Computed values

| compound | space group | case | theory | remark | isotropic component of the ⁹¹Zr hyperfine tensor [MHz] |
|---|---|---|---|---|---|
| monoclinic ZrO2 | P21/c | interstitial Zr, charge -1, spin 1/2, about C1 symmetry, nucleus: Zr with 7 O at 2.14 to 2.31 Å and 1 Zr at 2.67 Å, with the most spin | DD-PBE0 on HSE06 geometries | hardly checked against measurements for such a metal; much of the isotropic part may be the PAW potential's error; the isotropic part is numerically unsure by about 3 MHz; the orbital term is left out, and may be large; the isotropic part lacks core polarization | -2.03 |